orthorhombic CuMnSnSe$_4$ in Imma, neutral Sn$_{Mn}$ center, 28-atom supercell / PBEsol / density of states within about 0.4 eV of the Fermi level 0.331 states/eV per atom / spin polarisation near the Fermi level -18.66 % / net spin moment of the cell 7.582 μB / largest spin moment on one atom 3.601 μB
tetragonal MnCo$_2$Ge in P4/mmm, neutral V$_{Mn}$ center, 32-atom supercell / PBEsol / density of states within about 0.4 eV of the Fermi level 0.628 states/eV per atom / spin polarisation near the Fermi level 39.84 % / net spin moment of the cell 33.04 μB / largest spin moment on one atom 2.903 μB
L10 CoPt, Al$_{Co}$ center, on 1 of 16 sublattice sites / PBEsol / density of states within about 0.4 eV of the Fermi level 1.124 states/eV per atom / spin polarisation near the Fermi level -55.63 % / net spin moment of the cell 33.13 μB / largest spin moment on one atom 1.903 μB
trigonal MgY$_2$Rh$_3$ in P-3m1 / HSE06 / density of states within about 0.4 eV of the Fermi level 0.257 states/eV per atom
LuPtAs in P63/mmc, Ni substituting for Pt, 1 in 12 / HSE06 / density of states within about 0.4 eV of the Fermi level 0.183 states/eV per atom
cubic Y$_2$IrRh in Fm-3m / vdW-DF2 / density of states within about 0.4 eV of the Fermi level 0.470 states/eV per atom
orthorhombic Au$_2$Ag$_7$Sn$_3$ in Amm2, Ga$_{Sn}$ center (next to 6 Ag and 6 Sn), on 1 of 9 sublattice sites / TM / density of states within about 0.4 eV of the Fermi level 0.306 states/eV per atom
BaCu2P2 in P4/nmm, neutral P vacancy (4-fold site), 30-atom cell / HSE06 (remark: doubtful: the average over energy may be far from the value at the Fermi level itself, and can even change the other way) / density of states within about 0.4 eV of the Fermi level 0.278 states/eV per atom
Y2Re3NiSi4 in P-4m2 / vdW-DF2 / density of states within about 0.4 eV of the Fermi level 0.627 states/eV per atom
VIr8 in I4/mmm / r²SCAN+SOC / density of states within about 0.4 eV of the Fermi level 0.858 states/eV per atom
La2PSe in C2/c / HISS / density of states within about 0.4 eV of the Fermi level 0.310 states/eV per atom
PdV$_2$Te$_6$, Ir$_{V}$ center in a sheet, on 1 of 6 sublattice sites / PBEsol / density of states within about 0.4 eV of the Fermi level 0.595 states/eV per atom / spin polarisation near the Fermi level -5.32 % / net spin moment of the cell 1.946 μB / largest spin moment on one atom 0.738 μB